Calculated properties

- bare W(110) as against amorphous SiO2 with 4.1 × 10¹⁴ OH/cm², initial uptake of dichlorobis(cyclopentadienyl)hafnium after the inhibitor acetylacetone (enol) (100 Pa; a full layer wherever it stays), partial pressure of the precursor: 10 Pa: transition-state theory on r2SCAN+rVV10 (no better than guessing on published processes) (remark: this method missed its lab check on sticking probabilities; first steps on ideal surfaces, not a film's selectivity; one patch of a glass that a learned potential made; the limits are for a further step that takes 1 s or no time; the reference surface relaxed to a lower form; the slab has a lower form; this approach missed its lab check on selectivity; uptake on SiO2 may be too low; uptake on W(110) may be too high) lower bound on log10 of the ratio of uptake rates, W(110) to SiO2, at 150 °C -16.6, lower bound on log10 of the ratio of uptake rates, W(110) to SiO2, at 250 °C -14.0, lower bound on log10 of the ratio of uptake rates, W(110) to SiO2, at 350 °C -13.7, maximum log10 ratio of uptake rates, W(110) over SiO2, at 150 °C (upper bound) -3.4, maximum log10 ratio of uptake rates, W(110) over SiO2, at 250 °C (upper bound) -2.5, maximum log10 ratio of uptake rates, W(110) over SiO2, at 350 °C (upper bound) -1.9